reaction Ru(CH3C(O)CHC(CH2)O)(acac)(CO)2* → Ru(acac)(CO)2* + CH3C(O)CHC(CH2)O* on Al/Ru-terminated RuAl(110), acac: acetylacetonate by rev-vdW-DF2 (remark: the barrier may be far too high, as the path may not begin at the reactant's lowest pose) => Ru-O bond length in the transition state (breaking bond) 2.67 Å, absolute value of the transition-state imaginary frequency, frozen slab 68 1/cm, total net Bader charge of the adsorbed species in the TS geometry -2.18 e, ZPE(TS) − ZPE(reactant state) -0.01 eV